Calculated properties

1. AlW3Ti4 (Pmmm): r2SCAN+SOC density of states within about 0.2 eV of the Fermi level 1.012 states/eV per atom
2. Bi2Sb2SeSTe4 (P2/m): LDA lowest optical phonon at the zone centre (negative if imaginary) 44.37 cm⁻¹
3. GaZn2LiO4 (I-42m): PET-MAD-S 1.6 (machine-learned potential) (remark: without LO-TO splitting) top optical phonon 642 cm-1
4. RbIrS2 (R-3m): PBEsol elastic constant C13 44.03 GPa, elastic constant C33 91.80 GPa, elastic constant C44 38.63 GPa, Poisson's ratio (Hill average) 0.261, longitudinal speed of sound in a polycrystal 4.434 km/s, transverse speed of sound in a polycrystal 2.522 km/s
5. Zr3S2Se4 (R3): rVV10 hole mass (harmonic mean over directions) 0.569 m_e, shear modulus (Hill average) 22.69 GPa, Young's modulus (Hill average) 56.27 GPa, elastic constant C11 112.8 GPa, elastic constant C12 24.94 GPa
6. rock-salt CaSe: optB88-vdW volume 26.3 Å³/atom
7. SnCuAg2S4 (I-4): r2SCAN volume 22.2 Å³/atom
8. hexagonal SnPt, (0001) in-plane biaxial strain of +0.75%: HISS lowest optical phonon at the zone centre (negative if imaginary) 76.84 cm⁻¹
9. La2Rb2SSe3 (P3m1), same cell size and shape as Cs2La2SSe3: r2SCAN mean distance to the nearest neighbour 3.168 Å, mean distance from the Rb site to its 6 nearest neighbours 3.598 Å
10. AlGa7S8 (P3m1), uniaxial [11-20] strain of +1%: PBEsol+D3 volume 21.1 Å³/atom
11. Sn2STe3 (P-3m1), same cell size and shape as Mo2STe3: r2SCAN+rVV10 density of states within about 0.4 eV of the Fermi level 0.563 states/eV per atom
12. HgBaSbH (P4/nmm), same cell size and shape as BaHgAsH: r2SCAN (remark: without LO-TO splitting) top optical phonon 808 cm-1
13. Zn4HfZr3 (P4/mmm): PBEsol (remark: doubtful) phonon-limited resistivity at 300 K 32.3 μΩ cm
14. MgCu2HfTe4 (I-42m): r2SCAN calculated band gap 1.14 eV
15. DyRu2P2 (I4/mmm): PBEsol net moment 0.94 μB/atom
16. RuTi2Si2 (Immm), (001) biaxial strain, ε_∥ = +1.6%, ε_⊥ = 0: HSE06 lowest optical phonon at the zone centre (negative if imaginary) 133.7 cm⁻¹